DFT results

DFT (PBEsol) gives Sb substituting for As in Cu3AsSe4 in I-42m (1 in 4) a density of states within about 0.4 eV of the Fermi level of 0.387 states/eV per atom.
DFT (PBEsol) predicts that a (001) film of MgZnO2 (about 11 Å thick, with Mn for the outermost Zn) has a density of states within about 0.2 eV of the Fermi level of 0.051 states/eV per atom, a spin polarisation near the Fermi level of 45.37 % and a largest spin moment on one atom of 3.966 μB.